Calculated properties

Compound, Symmetry, Case, Functional, Remark, Result
Rh2In2Sn, "P-3m1, trigonal", -, r²SCAN+SOC, -, electronic density of states near the Fermi level (within about 0.2 eV) 0.415 states/eV per atom
TaNbWSi6(100), "Fmm2, orthorhombic", film thickness 6.9 Å, HSE03, -, calculated band gap 0.00 eV
Ge4S2SeTe, P21/m, "(010) surface, 7.8 Å film", WC, -, CBM depth below vacuum 4.16 eV
Ca2TeF2, "Fmmm, orthorhombic", -, PET-MAD-S 1.6 (machine-learned potential), -, mean atomic volume 19.6 A^3/atom
Y5CS5(100), "C2/m, monoclinic", film thickness 17.2 Å, r²SCAN+rVV10, -, calculated band gap 0.00 eV
LiFeTi2O6, "R3, rhombohedral", -, SOGGA, not the ground state, maximum site-projected spin moment 3.939 Bohr magnetons
Nb10PtAu, "P-1, triclinic", -, DFT-r2SCAN, -, polycrystalline transverse sound velocity 2.320 km/s; Debye characteristic temperature from elastic data 298.7 K
akimotoite (MgSiO3), R-3, "Sb substituting for Si, 1 in 8", rVV10, -, net spin magnetization integrated over the cell 0.999 Bohr magnetons; maximum site-projected spin moment 0.254 Bohr magnetons
CsRb3C4O4, "Amm2, orthorhombic", -, MS-B86bl, -, E_form -0.75 eV per atom
MnRu5Al4(110), "P4/mmm, tetragonal", film thickness 4.2 Å, DFT-r2SCAN, doubtful, work function 4.59 eV
ScFe4P2(001), "P42/mnm, tetragonal", film thickness 3.5 Å, DFT-PBEsol, -, electronic density of states near the Fermi level (within about 0.2 eV) 1.219 states/eV per atom; spin polarisation of the electronic states near the Fermi level -35.95 %; maximum site-projected spin moment 2.409 Bohr magnetons
Cs2IrPdO6, "P-3m1, trigonal", "neutral hydrogen in an interstitial position (H_{i}), simulation box of 30 atoms", DFT (LDA), not the ground state, calculated largest energy gap near the Fermi level 0.341 eV; calculated HOMO-LUMO gap 0.000 eV
HfNiAuAl, "P-3m1, trigonal", -, TM, -, electronic density of states near the Fermi level (within about 0.2 eV) 0.476 states/eV per atom
NbFe2In, "Fm-3m, cubic", -, PET-OMat-S (machine-learned potential), -, softest optical mode frequency at q = 0 (negative if unstable) 178.9 cm-1
Rh2Pd(0001), "P-3m1, trigonal", film thickness 13.2 Å, DFT-PBEsol, -, electronic density of states near the Fermi level (within about 0.2 eV) 1.864 states/eV per atom
IrO2, P42/mnm, "(101) surface, 7.7 Å film", DFT (LDA), doubtful: it includes the strain energy of another functional's geometry, specific surface energy 2.23 J m⁻²